At the GGA-PBE level, Ni2GeSi(0 0 1) (P21) (film 13.8 angstroms in thickness) shows a density of states N(E) averaged over approximately E_F ± 0.2 eV of 0.439 states/eV per atom.
According to optB88-vdW, the (10-10) surface of delta′-NbN (P63/mmc) (10.3 Å film) has a density of states N(E) averaged over approximately E_F ± 0.2 eV of 0.515 states/eV per atom.
At the GGA-PBEsol level, VRuSi(1 1 0) (F-43m) (film 6.0 angstroms in thickness) shows a density of states N(E) averaged over approximately E_F ± 0.2 eV of 1.323 states/eV per atom.
At the GGA-PBEsol level, Mo3WSi8(0 1 0) (Immm) (film 11.7 angstroms in thickness) shows a density of states N(E) averaged over approximately E_F ± 0.2 eV of 0.372 states/eV per atom.